Simulation summary

compound  symmetry  functional  C_abs/V of a small sphere in water (400–700 nm) [μm²/μm³]  C_abs/V of a small sphere in water (700–1350 nm) [μm²/μm³]
BaMg6Cd2  P4/mmm  DFT (r2SCAN)  13  2.9
Mg3IrIn3Ge2  P-62m  DFT (r2SCAN)  11  4.6
Ni5Si3  C2/c  DFT (r2SCAN)  23  5.5
Y2MgZn3  P-3m1  DFT (r2SCAN)  15  6.6